{"compound": "defect complex of an oxygen vacancy and an added nitrogen atom near the a-Al2O3/a-InGaZnO4 heterointerface", "system": "depth in a-Al2O3 = 2.0 Å, relative to interface 2", "method": "HISS", "remark": "one site in one model; a lower structure may be missing; its depth differs with its charge; not checked against measurements", "Eb(N) at constant q = +2 (vs. free N atom, Eb > 0 means bound) [eV]": 0.87, "binding energy Eb referenced to an isolated N atom, positive for a bound state, for the Fermi level at the valence band maximum of amorphous InGaZnO4 [eV]": 1.89, "binding energy Eb referenced to an isolated N atom, positive for a bound state, for the Fermi level at the middle of the amorphous InGaZnO4 band gap [eV]": 0.87}
{"compound": "an O vacancy with added N near the interface of amorphous SiO2 on amorphous InGaZnO4 (model 2)", "system": "1.3 Å into the amorphous InGaZnO4 from interface 2", "method": "HISS", "remark": "one site in one model; not checked against measurements", "Eb(N) at constant q = 0 (vs. free N atom, Eb > 0 means bound) [eV]": 3.63}